First-principles data

baddeleyite-type HfO2, S-H pair (S_O–H_i) by PBE0 (remark: S_O–H_i(+7) is lower with its parts further apart; S_O–H_i(+7) may not be converged; the host may rearrange around S_O(+6); S_O(+6) may not be converged; a level of S_O–H_i may be missing) → E_b (energy released on pairing) for (S_O-H_i)[7+] formed from S_O[6+] + H_i[1+] -0.93 eV